Calculations on HgMgS2 (P3m1) with WC yield a calculated minimum direct band gap of 0.639 eV.